{"compound": "wurtzite AlN", "space_group": "P63mc", "system": "C on N's site next to S on N's site, charge +1, spin 1/2, about Cs symmetry, nucleus: Al with 2 N at 1.84 Å, 1 C at 1.94 Å and 1 S at 2.30 Å, 1.94 Å from the atom with the most spin", "method": "HSE06", "remark": "the isotropic part lacks core polarization", "²⁷Al isotropic hyperfine coupling constant [MHz]": 38.8, "b(²⁷Al) = (A∥ − A_iso)/2 [MHz]": 9.21}